Computed values

Compound  Symmetry  System  Functional  Remark  Result
gas-phase dissociation AlMe(NMe2)2 → AlMe(NMe2) + NMe2  -  -  r²SCAN-D4//ωB97X-D3(BJ)  not checked against measurements  bond dissociation energy at 0 K 3.59 eV
4H-silicon carbide  P6<sub>3</sub>mc  O-on-C substitution (OC), 4H polytype, hexagonal (h) C site, neutral, O relaxed off the site, 1e20 defects/cm³, 300 K, relaxation-time approximation  HSE06 (partly with r²SCAN force constants) + T-matrix and Boltzmann transport  the same calculation in r2SCAN missed its lab check; from a small supercell, whose images affect the defect strongly  phonon frequency (below which 50% of the heat is carried) 2.6 THz; phonon mean free path (below which 50% of the heat is carried) 1200 nm
an intermediate of the gas-phase ligand exchange Cu(iPr-amd) + AlCl3 → CuCl + Al(iPr-amd)Cl2  -  singlet, with both the old and the new bonds; iPr-amd: N,N'-diisopropylacetamidinate  ωB97X-D3(BJ)  -  entropy at 298 K and 1 bar relative to the separated reactants -199.7 J/(mol K); total Hirshfeld charge on the first reactant's atoms 0.30 e
indium gallium zinc oxide (ZnInGaO<sub>4</sub>)  R3m  P-on-In substitution (PIn), ordered cell, q = +2, no phonon-electron scattering, isotropic average  HSE06 (partly with r²SCAN force constants) + T-matrix and Boltzmann transport  the same calculation in r2SCAN missed its lab check on dopants that give free carriers; the defect's scattering is probably a little low; the real, disordered material conducts heat much less well  threshold defect concentration (lowering the lattice thermal conductivity at 300 K by 10%) 3.3e+19 cm⁻³; threshold defect concentration (lowering the lattice thermal conductivity at 300 K by 50%) 6.4e+20 cm⁻³